Task: estimate the r2SCAN+rVV10 result for CsHg2S2Br (Pmmn).
Answer: Vzz at the Hg nucleus -71.7 ×10²¹ V/m² and EFG asymmetry parameter η at the Hg site 0.25

Task: estimate the r2SCAN+rVV10 result for OsTl2Br4Cl2 (C2/m, no. 12).
Answer: Vzz at the Os nucleus 24.3 ×10²¹ V/m², EFG asymmetry parameter η at the Os site 0.01, magnitude of the Os quadrupole coupling constant 505 MHz and Os NQR frequency ν_NQR (highest line) 253 MHz

Task: estimate the r2SCAN+rVV10 result for AuMnSe2 (Ibam, no. 72).
Answer: magnitude of the Au quadrupole coupling constant 529 MHz and Au NQR frequency ν_NQR (highest line) 270 MHz

Q: What does DFT (r2SCAN) give for AuGeSiP3 (Cm, no. 8)?
A: The rms displacement of Au along the a axis at 298 K is 0.106 Å, the √⟨u_b²⟩ of Au at 298 K is 0.133 Å, the rms displacement of Au along c at 298 K is 0.107 Å, the rms displacement of Ge along the a axis at 298 K is 0.082 Å, the √⟨u_b²⟩ of Ge at 298 K is 0.086 Å and the rms displacement of Ge along c at 298 K is 0.084 Å.

Q: What does r2SCAN+rVV10 with HSE06 band edges give for a cubic GaN(110)/rhombohedral Bi2Te3(0001) heterostructure?
A: The valence band offset Ev(GaN) − Ev(Bi2Te3) is -0.90 eV and the conduction band offset Ec(GaN) − Ec(Bi2Te3) is 2.02 eV.

Task: estimate the DFT (r2SCAN) result for aluminium orthophosphate (P21, no. 4) (remark: signs depend on the cell's orientation).
Answer: EO coefficient r12 -0.18 pm/V and EO coefficient r43 0.06 pm/V

Q: What does DFT (r2SCAN) give for Ga2IrZr2 (P4/mnc, no. 128)?
A: The Vzz at the Ir nucleus is 5.59 ×10²¹ V/m² and the EFG asymmetry parameter η at the Ir site is 0.00.

Task: estimate the HSE06 + SOC result for conduction-band electrons in PtSi3P2 (P1, no. 1).
Answer: peak τ-scaled power factor σS²/τ at room temperature 16 ×10¹⁰ W/(m K² s), peak τ-scaled power factor σS²/τ at 600 K 44 ×10¹⁰ W/(m K² s) and peak τ-scaled power factor σS²/τ at 900 K 70 ×10¹⁰ W/(m K² s)

Task: estimate the r2SCAN+rVV10 and r2SCAN result for InSbSe (Cm, no. 8).
Answer: polaronic hole mass 0.56 m0

Q: What does r2SCAN + SOC give for Al4Ni15Cr (P4/mmm, no. 123)?
A: The magnetocrystalline anisotropy constant is -0.077 MJ/m³ and the magneto-crystalline anisotropy energy E_MCA is -0.11 meV per magnetic atom.

Task: estimate the DFT (r2SCAN) result for PtRuCoTa (Pmmm, no. 47).
Answer: EFG asymmetry parameter η at the Ta site 0.10

Task: estimate the r2SCAN+rVV10 result for IrRbH2Cl8 (P-1, no. 2).
Answer: magnitude of the Ir quadrupole coupling constant 444 MHz and Ir NQR frequency ν_NQR (highest line) 224 MHz

Task: estimate the r2SCAN with HSE06 band edges result for Pr on Sr's site in Sr2InTaO6 (P21/c) (in the growth that favours it most).
Answer: E_form (EF at midgap) -0.45 eV

Task: estimate the r2SCAN with HSE06 band edges result for the point defect Tb_Ba in Al2BaGe2O8 feldspar (at the chemical potential limit most favorable to the defect).
Answer: charge-state +1 formation energy (EF at the VB maximum) -1.46 eV

Task: estimate the r2SCAN + SOC result for CuFeY2C (P4/mmm, no. 123).
Answer: m_orb(Fe) for M ∥ c 0.055 Bohr magnetons and mL(Fe) with spins along the a direction 0.028 Bohr magnetons

Q: What does hybrid DFT (HSE06) give for V5Se2S6 (C2/m, no. 12)?
A: The calculated direct gap Eg^dir is 0.93 eV.